{"formula": "bare monoclinic ZrO2(-111)", "case": "surface O atom (bonded to 2 Zr, and to Ge of the adsorbate; 0.1 Å above the adsorbate-free surface's top heavy atom) beside reacted GeCl4 (split into Cl3Ge (on O and Zr) and Cl (on Zr)), coverage 0.75 per nm²", "xc": "r²SCAN+rVV10", "remark": "other products may be lower", "length of the shortest oxygen–zirconium bond [Å]": 2.20, "length of the longest oxygen–zirconium bond [Å]": 2.28, "surface–adsorbate O–Ge bond length [Å]": 1.72}